At the r²SCAN level, the Σ53 (720)[001] symmetric tilt grain boundary in diamond-cubic Si (remark: from thin grains and few k-points, so it can be tenths of an eV off) shows a highest occupied eigenvalue relative to the bulk VBM of -0.16 eV and an energy of the lowest empty state relative to the bulk conduction-band edge of -0.03 eV.
At the r²SCAN level, the (10-14) twin boundary in corundum Al2O3 (remark: from thin grains and few k-points, so it can be tenths of an eV off; the two grains' band edges are offset, which narrows the gap) shows a highest occupied eigenvalue relative to the bulk VBM of 0.12 eV and an energy of the lowest empty state relative to the bulk conduction-band edge of -0.76 eV.